DFT results

At the DFT-r2SCAN level, SrCeO3 [Pnma] (at 300 K) shows a median free path (heat carriers) of 32 nm, a median speed (heat carriers) of 2.8 km/s and a median lifetime (heat carriers) of 7.4 ps.
At the DFT-r2SCAN level, HfAl$_{4}$C$_{4}$ [P$\bar{3}$m1] shows a resistivity at 300 K (a) of 74 μΩ cm and a resistivity at 300 K (c) of 1900 μΩ cm.